DFT results

RbSnF3 (space group #11)
functional: r²SCAN
density: 3.99 g cm⁻³
formation energy with respect to competing phases: 2 meV/atom
E_coh per atom: 4.03 eV per atom

ScCo2Zn3 (space group #191), without spin polarization
functional: r²SCAN
calculated band-gap energy: 0.00 eV

Lu3Ni2Ir4B3 (space group #5)
functional: r²SCAN
volume: 14.4 Å3/atom

LaWN3 (lanthanum tungsten nitride) (space group #161)
functional: r²SCAN
volume: 13.0 Å3/atom